First-principles data

Calculations on Ba4CoRe2O12 (R-3m) with r2SCAN+U yield an average electron effective mass of 2.30 mₑ. Calculations on BiGaRuO6 (P42nm) with r2SCAN yield a Vzz at the Bi nucleus of 17.2 ×10²¹ V/m², an EFG asymmetry parameter η at the Bi site of 0.09, a size of the Bi NMR quadrupolar coupling CQ of 175 MHz, a highest ν_NQR(Bi) of 29.2 MHz, a Vzz at the Ga nucleus of -3.16 ×10²¹ V/m² and an EFG asymmetry parameter η at the Ga site of 0.11.